- NaSr2 (space group I4/mmm): DFT (r2SCAN) absorption of a small sphere in water (400 to 700 nm) 97 μm²/μm³, absorption of a small sphere in water (700 to 1350 nm) 5.3 μm²/μm³
- Ta3As (space group I-4): DFT (r2SCAN) absorption of a small sphere in water (400 to 700 nm) 11 μm²/μm³, absorption of a small sphere in water (700 to 1350 nm) 4.0 μm²/μm³
- KAgSbSe3 (space group P21/m): r²SCAN+rVV10 absorption of a small sphere in water (400 to 700 nm) 4.7 μm²/μm³, absorption of a small sphere in water (700 to 1350 nm) 7.9 μm²/μm³
- Zr2GeSi (space group P21/m): DFT (r2SCAN) absorption of a small sphere in water (400 to 700 nm) 14 μm²/μm³, absorption of a small sphere in water (700 to 1350 nm) 5.0 μm²/μm³